MgBe2H6 (space group Ibam) by r²SCAN -> mass density 0.93 g/cm³, signed distance to the hull of all other phases (positive above) 22 meV/atom, cohesive energy of the solid 2.72 eV atom⁻¹
molysite (FeCl₃) (space group R3̄, No. 148) by r2SCAN+rVV10 -> mass density 2.95 g/cm³, signed distance to the hull of all other phases (positive above) -84 meV/atom, cohesive energy of the solid 3.37 eV atom⁻¹ [experiment: density 2.9 g/cm³ (hexagonal, 298 K), cohesive energy 1180.8 kJ/mol (298 K)]
cubic Zr₂Ir (space group Fd3̄m, No. 227) by r²SCAN -> mass density 10.20 g/cm³, signed distance to the hull of all other phases (positive above) 71 meV/atom, cohesive energy of the solid 6.86 eV atom⁻¹, total DOS at the Fermi energy 1.03 per eV per atom
monoclinic Pb₂O₃ (space group P2₁/c, No. 14) by r2SCAN+rVV10 -> mass density 10.01 g/cm³, signed distance to the hull of all other phases (positive above) -5 meV/atom, cohesive energy of the solid 4.10 eV atom⁻¹ [experiment: density 10.05 g/cm³ (monoclinic)]
tetragonal Tl₂AgGaF₆ (space group I4/m, No. 87) by r²SCAN -> mass density 7.32 g/cm³, signed distance to the hull of all other phases (positive above) -22 meV/atom, cohesive energy of the solid 3.75 eV atom⁻¹
orthorhombic CeTh₃O₈ (space group Cmmm, No. 65) by r²SCAN -> mass density 9.30 g/cm³, signed distance to the hull of all other phases (positive above) 6 meV/atom, cohesive energy of the solid 7.78 eV atom⁻¹
orthorhombic HfNiBe (space group Cmcm, No. 63) by r²SCAN -> mass density 10.56 g/cm³, cohesive energy of the solid 5.29 eV atom⁻¹, total DOS at the Fermi energy 0.485 per eV per atom
monoclinic Cu₃FeS₄ (space group P2₁/m, No. 11) by PBE -> mass density 4.50 g/cm³, signed distance to the hull of all other phases (positive above) 56 meV/atom, cohesive energy of the solid 3.72 eV atom⁻¹, total DOS at the Fermi energy 0.31 per eV per atom [experiment: Cu3FeS4 (idaite): density 4.2 g/cm³ (specific gravity)]
K2LiFeF6 (space group P4/mmm) by r2SCAN+U -> mass density 3.25 g/cm³, signed distance to the hull of all other phases (positive above) 49 meV/atom
OsBe2 (space group Fd-3m) by PBE -> mass density 11.90 g/cm³, cohesive energy of the solid 5.56 eV atom⁻¹, total DOS at the Fermi energy 0.50 per eV per atom
galena (PbS) (space group Fm-3m) by r²SCAN -> mass density 7.45 g/cm³, signed distance to the hull of all other phases (positive above) -367 meV/atom, cohesive energy of the solid 3.55 eV atom⁻¹ [experiment: density 7.6 g/cm³ (rock salt, 300 K), cohesive energy 574.2 kJ/mol (298.15 K, atomisation enthalpy at 298 K)]
orthorhombic Li₃VO₄ (space group Pmn2₁, No. 31) by r²SCAN -> mass density 2.69 g/cm³, signed distance to the hull of all other phases (positive above) -154 meV/atom, cohesive energy of the solid 5.15 eV atom⁻¹